r2SCAN run on monoclinic Fe2Sr2LiN3 (C2/c), neutral Sr vacancy, 32-atom cell, from the pure elements finished: formation energy = 3.30 eV
HSE06 run on tetragonal InAuTe2 (I-42m) finished: E_f = -0.35 eV per atom
r2SCAN run on Co2PdSi2 (P4/mbm) finished: average DOS within approximately ±0.2 eV of the Fermi level = 0.512 states/eV per atom
MACE-MPA-0 (machine-learned potential) run on SrTcO3 (C2/m), (110) surface, 10.4 Å film finished: surface energy σ = 0.75 J/m2
PET-MAD-S 1.6 (machine-learned potential) run on InSnSb (P3m1), Zn substituting for In, 1 in 9 finished: substitution energy E_sub = 0.57 eV
BEEF-vdW run on monoclinic InHf2Te4 (P2/m), neutral In on the Hf site (site 2 of 2), 28-atom cell finished: average DOS within approximately ±0.4 eV of the Fermi level = 0.344 states/eV per atom
PBEsol run on orthorhombic W13Ta3 (Amm2), neutral C interstitial defect, 32-atom cell finished: average DOS within approximately ±0.4 eV of the Fermi level = 0.427 states/eV per atom
HSE06 run on hexagonal AmCl3 (americium(III) chloride) (P6_3/m), (0001) face, 8.2 Å film (remark: doubtful) finished: CBM depth below vacuum = 5.37 eV